Calculated properties

## Cs3Pu4Br12 in Im-3
r2SCAN+U results
plutonium site moment: 5.41 Bohr magnetons

## intermetallic Sr₂Au₃Sn₅ in Ibam, #72
r²SCAN results
average Bader charge of Sr: 1.45 e
average Bader charge of Au: -1.08 e
average Bader charge of Sn: 0.06 e

## Cs2 Gd2 S1 Se3 in P3m1, #156
r2SCAN+rVV10 shifted to the HSE06 gap results
n_∞: 2.28
high-frequency relative permittivity: 5.21
refractive index at a wavelength of 589 nm: 2.43
birefringence in the long-wavelength limit: 0.074
birefringence Δn at 589 nm: 0.110
lowest photon energy with direct absorption coefficient α_dir ≥ 1 μm⁻¹: 3.17 eV

## In2SnI2Cl2 in Immm
HSE results
theoretical minimum direct band gap: 1.99 eV
theoretical energy gap including spin-orbit interaction: 1.83 eV
theoretical smallest direct gap including spin–orbit coupling (SOC): 1.92 eV

## lithium yttrium actinium sulfide Li₃Y₂AcS₆ in C2/m, #12
r²SCAN results
electron effective mass m_e* along the b direction: 0.49 mₑ
effective mass m_n* for electrons 5° away from [101]: 0.52 mₑ
effective mass m_n* for electrons 8° away from [10−1]: 0.72 mₑ

## sodium strontium hafnium sulfide Na₂SrHfS₄ in P2/m, #10
r2SCAN shifted to the HSE06 gap results
theoretical onset energy in excess of the band gap E_g: 0.26 eV
lowest photon energy with direct absorption coefficient α_dir ≥ 10 μm⁻¹: 3.70 eV
absorption coefficient at 589 nm from direct transitions: 0.00 per μm
theoretical maximum power conversion efficiency of a 0.5 μm thick solar cell from direct absorption: 10.5 %

## Zr2ON2 in P1
r²SCAN results
Zr 4d electron count per atom (filled states): 1.9
occupied Zr 4d band center relative to the valence band maximum: -3.13 eV
O 2p electron count per atom (filled states): 4.9
occupied O 2p band center relative to the valence band maximum: -3.91 eV
N 2p electron count per atom (filled states): 4.2
occupied N 2p band center relative to the valence band maximum: -2.03 eV

## intermetallic Y₂AgIn₃ in Fmmm, #69
r²SCAN results
spontaneous magnetization: 0.033 T
spin polarization at E_F: -2 %

## lanthanum palladium silicide La₂Pd₂Si in C2/c, #15
r²SCAN results
absorption cross section per unit volume of a small sphere in water from 400 to 700 nm: 17 μm²/μm³
absorption cross section per unit volume of a small sphere in water from 700 to 1350 nm: 4.6 μm²/μm³

## Bi1 Li3 Sb2 Sr2 Yb1 in Amm2, #38, Sb-121 Mossbauer data
r2SCAN+rVV10 results
δ(Sb) relative to InSb: 1.61 mm/s
antimony nuclear quadrupole coupling e²Qq: 1.99 mm/s
V_zz at the Sb nucleus: -4.55 ×10²¹ V/m²
EFG asymmetry parameter η at the Sb site: 0.22

## Ca1 Ge3 S4 in Cmcm, #63
r²SCAN results
electron DOS effective mass: 0.47 mₑ
effective density of states for electrons at T = 300 K: 8.1e+18 per cm³
energy difference between the first and second conduction bands: 0.13 eV
hole mass: 0.19 mₑ
hole DOS effective mass: 0.27 mₑ
effective DOS N_v (T = 300 K): 3.5e+18 per cm³

## sodium manganese selenide Na₆MnSe₄ in P6₃mc, #186
r2SCAN+rVV10 results
mean Mn spin moment together with the spin it induces in its surroundings: 5 Bohr magnetons

## K₂FeF₅·H₂O in C2/c, #15
r2SCAN+U results
volume per atom: 14 Å³/atom

## intermetallic V₁₅Rh in Pm-3m, #221
r²SCAN results
V 3d electron count per atom (filled states): 4.0
band center ε_3d − E_F of occupied V states: -1.39 eV
Rh 4d electron count per atom (filled states): 8.2
band center ε_4d − E_F of occupied Rh states: -3.62 eV

## SrCaZnF6 in P-31c
r²SCAN results
K/G: 2.71
longitudinal sound velocity v_L: 5.16 km s⁻¹
shear sound velocity: 2.57 km s⁻¹
average sound velocity: 2.88 km s⁻¹
θ_Debye: 344 K
minimal lattice thermal conductivity (k_min): 0.92 W m⁻¹ K⁻¹

## barium chloride BaCl₄ in P-1, #2
r2SCAN+rVV10 shifted to the HSE06 gap results
n_∞: 1.94
high-frequency relative permittivity: 3.75
refractive index at a wavelength of 589 nm: 2.01
birefringence in the long-wavelength limit: 0.672
birefringence Δn at 589 nm: 0.813
lowest photon energy with direct absorption coefficient α_dir ≥ 1 μm⁻¹: 4.08 eV

## Pd7Ge in Fm-3m
r²SCAN results
plasma energy: 3.50 eV
rms band velocity at the Fermi level: 2.36 ×10⁵ m/s
ρ_0 × λ: 10.7 ×10⁻¹⁶ Ω m²

## YAlSe3 in Pm
r2SCAN+rVV10 results
modulus of rigidity (G): 19.2 GPa
E: 48.2 GPa
negative ratio of transverse to axial strain: 0.26
crystallographic density D_x: 4.27 g/cm^3
bulk modulus under hydrostatic loading: 31.4 GPa
universal anisotropy factor A_U: 1.0

## C12H23PSe in P-1
HSE results
theoretical VBM–CBM gap: 5.1 eV

## intermetallic CaPtBi in Pnma, #62
r²SCAN results
interband imaginary permittivity ε″ at 3 eV: 14
interband imaginary permittivity ε″ at 5 eV: 6.4

## Ca2UMoO6 in R3
r2SCAN+U results
first-neighbor distance r(Mo–O): 2.13 angstrom
first-neighbor distance r(U–O): 2.15 angstrom
first-neighbor distance r(Ca–O): 2.32 angstrom

## Br2 Hf1 I4 Tl2 in C2/m, #12
r2SCAN+rVV10 shifted to the HSE06 gap results
refractive index at 589 nm in a direction 22° from the a axis: 2.39
index of refraction for b-polarized light (589 nm): 2.45
index of refraction at 589 nm for light polarized 17° from the c-axis: 2.50

## scandium tin nitride Sc₆Sn₂N in Fm-3m, #225
r²SCAN results
spontaneous magnetization: 0.29 T
spin polarization at E_F: 58 %

## actinium nickel aluminum oxide Ac₃NiAl₂O₉ in P-3m1, #164
r2SCAN+U results
first-neighbor distance r(Al–O): 1.91 angstrom
first-neighbor distance r(Ni–O): 1.99 angstrom
first-neighbor distance r(Ac–O): 2.71 angstrom